{"compound": "cubic ScAl2", "space_group": "No. 227", "method": "PBEsol on rescaled r²SCAN geometries", "remark": "not checked against measurements", "bulk Sharvin conductance per unit area in the [011] direction at room temperature [×10¹⁵ S/m²]": 0.545}